Simulation summary

single Si adatom on the Nb(100) surface; transition-state theory on PBEsol with r2SCAN+rVV10's prefactor (remark: the same calculation in r2SCAN+rVV10 missed its lab check on barriers; the prefactor is assumed, and may be tenfold off); rate per path of the adatom exchange mechanism with a surface-layer atom at 25 °C 2.7e-19 s⁻¹; rate per path of the adatom exchange mechanism with a surface-layer atom at 100 °C 5.8e-13 s⁻¹; rate per path of the adatom exchange mechanism with a surface-layer atom at 250 °C 9.4e-06 s⁻¹; rate per path of the adatom exchange mechanism with a surface-layer atom at 400 °C 0.093 s⁻¹
Ru at the (221)[1-10] Σ9 STGB of fcc Rh, substituting for Rh, 4.62 solute atoms per nm²; r²SCAN; minimum Ru-Rh internuclear distance 2.65 Å; minimum Ru-Ru distance 2.69 Å; Bader charge of the Ru solute 0.24 e; expansion normal to the boundary relative to the clean boundary -0.01 Å
an extra Ge atom in amorphous Ni50Ta50, relaxed from the largest voids, mean over sites; r²SCAN (remark: a learned potential made the glass); atoms-in-molecules (AIM) charge on Ge at the saddle of the easiest diffusion jump -0.68 e; Ge Bader volume in the transition state for the lowest-barrier migration hop 16.0 Å³; μ(Ge) at the saddle point, lowest-barrier hop 0 μB; minimum Ge–neighbour separation at the saddle point of the most facile hop 2.31 Å
α-cristobalite SiO2(101) with 4.9 F per nm², then modified (O replaced by 2 F: 3.7 per nm²), recoil ejection of SiF3 from the surface, kick along the outward normal to the group SiF3 as a whole, which has 1 Si-O bond to the surface and whose Si lies 1.02 Å below the highest atom, 1.63 nm² cell at 0 K, one trajectory after a recoil of 10.96 eV, the departing fragment being the kicked atoms with any ligands that hung on them, less any that have broken away; r2SCAN molecular dynamics; kinetic energy of the leaving fragment in the normal direction, t = 192.45 fs 0.62 eV; kinetic energy of the leaving fragment in the normal direction, t = 240.45 fs 0.39 eV
α-GaN, Tc on Ga's site, charge +1, spin 1/2, about Cs symmetry, nucleus: Ga with 4 N at 1.94 to 1.97 Å, 3.28 Å from the atom with the most spin, mean of 2 alike; HSE (remark: the isotropic part lacks core polarization); principal value of A(⁶⁹Ga) closest to zero 4.26 MHz; intermediate-magnitude principal value of the ⁶⁹Ga hyperfine tensor 5.20 MHz; ⁶⁹Ga principal hyperfine coupling constant (largest in magnitude) 9.26 MHz
(001) facet of monoclinic-phase HfO$_2$, fluorinated to 7.6 bridging F per nm², O atom (in C2H5O; bonded to C, and to Hf of the surface) of reacted Si(OEt)4 (split into C6H15O3Si (on Hf and O) and C2H5O (on Hf)), coverage 0.95 per nm²; HSE06 ΔSCF on r2SCAN+rVV10 geometries (remark: not checked against measurements; one of several forms of this termination; the surface is metastable, as it has a lower form; other products may be lower); ΔE$_B$(O 1s) relative to O bound to C and Si in gaseous Si(OC₂H₅)₄ -1.13 eV
Zn_4/NH-TiN(111) (full NH layer on the next N sites), lowest form found, unreacted with the surface; GGA-PBEsol (remark: the same calculation in r2SCAN+rVV10 missed its lab check; includes a change of depth between the clusters; an idealized termination); detachment energy of one atom to an isolated adatom 1.03 eV; E$_{frag}$ (2 + 2 atoms, fragments adsorbed) 1.36 eV
interstitial oxygen in amorphous indium gallium zinc oxide (In:Ga:Zn = 2:1:2), at a site where it rests at charge 0 as a peroxide ion, with O bonded to Zn at 1.99 Å, Zn at 2.05 Å, and O bonded to Ga at 2.10 Å, In at 2.24 Å, Zn at 2.25 Å; HISS (remark: a learned potential made the glass; not checked against measurements, and a related check on crystals missed; a single hole may be bound too weakly; one site in one model); charge-state transition level (-1/-2) under the CBM 2.24 eV; charge-state transition level (-1/-2) referenced to the VBM 0.90 eV
4H-SiC (P6$_3$mc, No. 186), osmium substituting for silicon (OsSi), 4H polytype, charge -1, spin 1/2, on the hexagonal site of Si, about Cs symmetry, nucleus: Os with 4 C at 2.00 to 2.06 Å, part of the defect and with the most spin; HSE; Voronoi atomic spin population ρ 0.378 electrons; s-orbital spin population in the atom's PAW sphere 0.020 electrons; p-projected spin magnetization within the atom's PAW sphere 0.017 electrons; d-orbital spin population in the atom's PAW sphere 0.267 electrons
bare Si0.5Ge0.5(100), with buckled dimers (p(2×2)), Si atom (in SiH3; bonded to 3 H, and to Ge of the surface) of reacted Si2H6 (split into SiH3 (on Si) and SiH3 (on Ge)), coverage 0.82 per nm²; r2SCAN ΔSCF on r2SCAN+rVV10 geometries (remark: its lab check passed, but had no case like this; one random arrangement of the alloy; other products may be lower); Si 2p3/2 core ionization energy (relative to the vacuum level of the surface with no adsorbate, calibrated using one experimental peak) 105.11 eV; XPS chemical shift of Si 2p3/2 from the substrate component 0.90 eV; Si 2p3/2 XPS shift due to initial-state effects, measured from the substrate's own peak -0.27 eV; final-state term of ΔE$_B$(Si 2p3/2) relative to the substrate peak 1.17 eV
bare Ru(0001), band of the symmetric Pt-C stretch of CH3 bonded to Pt (one mode per cell) at the reacting site after the step Pt(MeCp)Me3 → C9H15Pt* + H* (Pt(MeCp)Me3 dissociates at a C-H bond of the ring's methyl), 1.0 nm² cell; r2SCAN+rVV10 (remark: not checked against measurements; the product may have lower forms); out-of-plane IR intensity per cell 12 km/mol
non-polar orthorhombic (Pbcn) HfO2 with Er on 6.25% of the cation sites and compensating vacancies on 1.56% of the O sites, clamped to the polar phase's (001) plane at -2% biaxial strain, in its own lowest orientation, one quasi-random Hf30Er2O63 cell; r2SCAN+rVV10 (remark: not checked against measurements); minimum pseudocubic lattice parameter 4.931 Å; intermediate pseudocubic lattice parameter 5.139 Å; longest cell edge in the pseudocubic setting 5.682 Å
non-crystalline InGaZnO$_4$ formed by cooling at 3 kelvin per picosecond, Ga atom (bonded to 4 O; 3.55 Å from the defect) at an O vacancy holding one H (charge -1; as H on metal; the missing O was bonded to 2 Ga and 2 Zn; nearest metals Ga at 1.6 Å, Zn at 1.7 Å, Zn at 2.0 Å, Ga at 2.5 Å and Zn at 3.4 Å); LAK on r2SCAN geometries (remark: such values missed their lab check; a learned potential made the glass; it may ionize in a larger cell; metals trap two of the electrons, and in HSE06 such forms are almost never as stable as charge +1; the sign means little, as η is near 1); quadrupole interaction constant C_Q of the ⁷¹Ga nucleus 6.4 MHz
the gas-phase insertion ScCl3 + GeH2 → Sc(GeH2Cl)Cl2; r2SCAN-D4//ωB97X-D3(BJ) (remark: the same calculation in ωB97M-V missed its lab check on transition metals' reaction enthalpies; the bond is only partly broken in the product); molar reaction enthalpy Δ$_r$H at T = 298 K -151.5 kJ/mol
amorphous oxide of In and Ga in the atomic ratio 1:1, O atom (neighbours Ga at 1.80 Å (which has 4 O), In at 2.05 Å (5 O), In at 2.21 Å (6 O)), defect-free, quenched sample 8; LAK ΔSCF on r2SCAN geometries (remark: not checked against measurements; a learned potential made the glass); O 1s chemical shift in binding energy, referenced to the average of all O sites in the defect-free film -0.01 eV
product complex of the gas-phase ligand exchange Ni(tmeda)Cl2 + AlI3 → Ni(tmeda)ClI + AlClI2, triplet; tmeda: tetramethylethylenediamine; ωB97X-D3(BJ); separation of the aluminum and chlorine atoms between which the reaction forms a bond 2.18 Å; Al-Cl Mayer bond order (bond formed by the reaction) 0.87